Formula	System	Method	Remark	¹¹⁹Sn isotropic hyperfine parameter [MHz]	A<sub>dip</sub>(¹¹⁹Sn) (A∥ = A<sub>iso</sub> + 2A_dip) [MHz]
tetragonal rutile stannic oxide	N-for-O substitution, charge +2, spin 1/2, about C1 symmetry, nucleus: Sn with 6 O at 2.01 to 2.20 Å, 2.93 Å from the atom with the most spin	HSE06	this charge is never the stable one; the isotropic part lacks core polarization	-191	-17.6